crystal & system & method & remark & change in the mean binding-energy difference O 1s less In 3d (relative to crystalline In2O3) [eV] & change in the mean binding-energy difference O 1s less Ga 2p (relative to crystalline β-Ga2O3) [eV] & change in the mean binding-energy difference O 1s less Zn 2p (relative to crystalline ZnO) [eV] \\
\hline
a-In–Ga–Zn–O with cation ratio In:Ga:Zn = 3:2:1 & undefected host, quenched structure no. 8 & HSE06 ΔSCF on r2SCAN geometries & such values missed their lab check; a learned potential made the glass & 0.17 & -0.26 & -0.22 \\